Calculated properties

[DFT-LDA] NpS (Fm-3m): net moment = 1.83 μB per atom
[optB88-vdW] Hf8W4Al11Sn (C2/m, monoclinic): density of states within about 0.4 eV of the Fermi level = 0.628 states/eV per atom
[PET-OMat-S (machine-learned potential)] SrRuSn3 (I4mm, tetragonal): lowest optical phonon at the zone centre (negative if imaginary) = 58.41 cm⁻¹
[DFT (PBEsol)] Ba2IrPdIn4 (Amm2), (010) surface, 9.0 Å film: density of states within about 0.2 eV of the Fermi level = 0.583 states/eV per atom
[AM05] (100)-oriented TiRhPtZn surface (I-4m2, tetragonal), 8.0 Å film: work function = 4.27 eV
[r2SCAN meta-GGA] (110)-oriented In2SnSe surface (I-42d, tetragonal), 6.7 Å film: mean distance to the nearest neighbour = 2.754 Å, distance between the film's outermost nuclei = 6.078 Å, shortest distance between two atoms = 2.690 Å
[DFT (PBEsol)] La2Ir3Ga (R-3m), Pt substituting for Ir, 1 in 12: substitution energy = -0.67 eV
[SevenNet-l3i5 (machine-learned potential)] CaCu3S3 (R-3, rhombohedral), neutral S interstitial (S_i), 28-atom cell, from the pure elements: defect formation energy = 0.97 eV
[DFT-LDA] rock salt magnesia, Hf at the Mg position (Hf_Mg), 1 in 27 (remark: doubtful: it includes the strain energy of another functional's geometry): substitution energy = 4.65 eV
[DFT-LDA] (11-20)-oriented IrB3 surface (P-6m2, hexagonal), 8.7 Å film: density of states within about 0.2 eV of the Fermi level = 0.417 states/eV per atom
[r2SCAN meta-GGA] SrPt5Sb (P-1, triclinic): lattice constant a = 5.381 Å, lattice constant b = 5.396 Å, lattice constant c = 10.76 Å
[MS-B86bl] MgPb2SSe2 (P3m1): computed widest gap near the Fermi level = 0.571 eV, computed gap between filled and empty levels = 0.571 eV
[r2SCAN+rVV10] Ti2Sn2S5Se3 (Cm, monoclinic), neutral S vacancy (V_S) (site 3 of 4), 24-atom cell, from the pure elements (remark: doubtful: it includes the strain energy of another functional's geometry): defect formation energy = 1.37 eV
[r2SCAN meta-GGA] (101)-oriented YNi2Zn4 surface (I4/mmm, tetragonal), 11.7 Å film: work function = 4.65 eV
[DFT (PBEsol)] (101)-oriented CaCu8As4 surface (I4/m, tetragonal), 7.1 Å film: density of states within about 0.2 eV of the Fermi level = 0.425 states/eV per atom
[HSE06 hybrid DFT] (001)-oriented FrVTe2 surface (C2/c, monoclinic), 8.5 Å film: computed band gap = 1.18 eV